DFT results

SrCaTi2O6 (Pmc21, No. 26) (gap: HSE06, wavelength: 589, thickness: 500) was studied in r²SCAN+rVV10, where its theoretical Kane energy of the transition across the least direct gap equals 0.08 eV. Within HSE06, on the structure from r²SCAN+rVV10, vacancy-ordered double perovskite Cs2HfCl6 is found to have an electronic permittivity in HSE06 of 2.83.